{"formula": "Nb2HgBa3O9(01-12) surface", "sg": "P-3m1", "xc": "r2SCAN", "E_surf [J m⁻²]": 0.80}
{"formula": "IrNiCo2", "sg": "Cmcm", "xc": "r2SCAN", "computed band gap [eV]": 0.00}
{"formula": "GaInZnP4H4", "sg": "I-4", "xc": "HSE06", "mean atomic volume [Å^3/atom]": 17.9}
{"formula": "Al2ReW8Si6(001) surface", "sg": "I4mm", "case": "slab: large", "xc": "RPBE", "RPBE adsorption energy of H [eV]": -0.25}
{"formula": "Y2CaO4(310) surface", "sg": "Fd-3m", "xc": "r2SCAN", "E_surf [J m⁻²]": 1.35}
{"formula": "Rh2Rb3I9", "sg": "P6_3/m", "xc": "vdW-DF-cx", "magnetic moment [μB/atom]": 0.00}
{"formula": "TiP2O7", "sg": "P6_3/m", "xc": "r2SCAN", "magnetic moment [μB/atom]": 0.00}
{"formula": "Al4ZnAs2Se4", "sg": "C222", "xc": "r2SCAN+rVV10", "mean atomic volume [Å^3/atom]": 23.4}
{"formula": "NiCaGe", "sg": "P2_1/c", "xc": "r2SCAN", "magnetic moment [μB/atom]": 0.00}
{"formula": "CsAs2S3", "sg": "Pmmn", "xc": "HSE06", "computed direct band gap [eV]": 2.71}
{"formula": "Mg5W2N7", "sg": "P-1", "xc": "r2SCAN", "mean atomic volume [Å^3/atom]": 10.0}
{"formula": "Ga2MgSe4", "sg": "I-4", "xc": "r2SCAN", "magnetic moment [μB/atom]": 0.00}
{"formula": "ZrSc2N3(10-10) surface", "sg": "P6_3/mmc", "xc": "r2SCAN", "E_surf [J m⁻²]": 1.74}
{"formula": "La3Ca2Si3", "sg": "P6_3/mcm", "xc": "PBEsol", "mean atomic volume [Å^3/atom]": 27.7}
{"formula": "TaCuGa2", "sg": "P4/mmm", "case": "(100) surface", "xc": "r2SCAN", "E_surf [J m⁻²]": 1.75}
{"formula": "ZnNi10V3(112) surface", "sg": "C2/m", "case": "non-spin-polarized", "xc": "r2SCAN", "E_surf [J m⁻²]": 2.36}
{"formula": "Sn3Ag3Ni16As7", "sg": "R3m", "xc": "r2SCAN", "G [GPa]": 21, "elastic modulus (E) [GPa]": 60}
{"formula": "Mg2ZnO3", "sg": "C2/m", "xc": "r2SCAN", "ΔEf [eV per atom]": -2.50}
{"formula": "In3Au7Pd8", "sg": "Cmmm", "xc": "r2SCAN+rVV10", "ΔEf [eV per atom]": -0.34}
{"formula": "BiS", "sg": "P-3m1", "xc": "r2SCAN+rVV10", "B0 [GPa]": 35}
{"formula": "WTi3C4", "sg": "P6_3mc", "xc": "r2SCAN", "ρ [g/cm3]": 7.71, "energy above the convex hull of competing phases [meV atom⁻¹]": 4, "crystal binding energy relative to isolated atoms [eV per atom]": 7.36, "D(EF) [per eV per atom]": 0.17}
{"formula": "Nb4Zr4Si8Sb4Se3S", "sg": "P4mm", "xc": "PBEsol", "mean atomic volume [Å^3/atom]": 17.8}
{"formula": "YKH4", "sg": "R-3m", "xc": "r2SCAN", "ρ [g/cm3]": 2.33, "energy above the convex hull of competing phases [meV atom⁻¹]": 106, "crystal binding energy relative to isolated atoms [eV per atom]": 2.86}
{"formula": "AgCu2Sc2", "sg": "I4/mmm", "xc": "r2SCAN", "magnetic moment [μB/atom]": 0.00}